| Compound | Case | Theory | Remark | Transition-state energy (relative to the free gas and the empty glass) [eV] | Activation barrier (from the molecule's lowest state beside the bond) [eV] |
|---|---|---|---|---|---|
| ordinary-density a-SiO<sub>2</sub> constructed with a bond-switching algorithm | reaction Si-O + NH3 → Si-NH2 + H-O of one molecule with one Si-O bond, one scissile bond of 1.63 Å selected for a low-lying transition state, with 4 O around the target Si and 2 Si around the leaving O, whose other bond is at 131° to it | PBE0-D3(BJ) on r2SCAN+rVV10 geometries | barely checked against measurements; the glass is a bond-switching model; probably about 0.2 eV too low, to judge by coupled cluster on molecules | 0.52 | 1.05 |